ωB97M-V//r2SCAN+rVV10 run on methylated amorphous SiO2 with 2.8 Si-CH3/nm² and 1.4 OH/nm² (model of SiOCH), reaction O-H* + Ru(EtCp)2 → O-Ru(EtCp)* + EtCpH (Ru(EtCp)2 = bis(ethylcyclopentadienyl)ruthenium) at a full inhibitor layer of 1,3-diisopropylimidazol-2-ylidene (bound by IiPr + H* → C9H17N2*; 0.7 per nm²), 1.45 nm² cell (remark: not checked against measurements; one patch of a glass that a learned potential made; the slab may have a lower form) finished: transition-state energy relative to the separated reactants = 2.27 eV, E_a from the adsorbed state = 3.23 eV, ΔE‡ shift of the TS level by the inhibitor (inhibited − uninhibited, best site on each) = 0.83 eV, ΔE, separated reactants → adsorbed products = 1.49 eV, E(separated products) − E(separated reactants) = 2.73 eV
RPBE//rev-vdW-DF2 run on bond scission of adsorbed MoO(OH)Br2 that gives MoO2Br2* and H* on molybdenum (110) (remark: this method puts whole depositions too far uphill) finished: reaction energy with each species adsorbed separately = -1.04 eV